{"formula": "anatase TiO2/SiO2 (001) superlattice", "case": "1 and 1 cation planes in turn, stress-free, space group I-4m2, the ideal anatase cell's axes a ≤ b, single domain at 0 K and fixed strain", "xc": "LDA", "remark": "the same calculation in r2SCAN+rVV10 missed its lab check", "mean zero-frequency dielectric permittivity ε(0)": 13.9, "out-of-plane static dielectric constant": 11.7, "εa(0)": 14.9, "b-axis static dielectric constant": 14.9, "static dielectric constant along c": 11.7}
{"formula": "4H-silicon carbide", "case": "migration of the Sn(Si)–V(Si) pair, path: the lowest for long-range travel within one plane, charge 0", "xc": "HSE06", "remark": "a rival form or path lies close; the supercell may bias an open shell's anisotropy; not checked against measurements", "slope of migration energy vs. tensile biaxial strain in the (001) plane [meV/%]": -363, "minimum strain derivative of the migration barrier over orientations, uniaxial stress along [100] (tensile strain positive) [meV/%]": -212, "largest (most positive) strain coefficient of the migration energy among orientations, under uniaxial tension along [100] [meV/%]": -30}